Calculated properties

InGaZnO<sub>4</sub> in the amorphous state, Ga atom (bonded to 4 O; 2.88 Å from the defect) at interstitial H (charge -1; as H on metal; nearest metals In at 1.8 Å, Zn at 2.0 Å, Ga at 2.9 Å, Ga at 3.0 Å and Ga at 3.2 Å) by r2SCAN meta-GGA (remark: such values missed their lab check; a learned potential made the glass; usually not the lowest form at this charge; includes a lasting rearrangement of the glass) => quadrupole coupling C_Q of ⁷¹Ga 13.4 MHz, field-gradient asymmetry η 0.74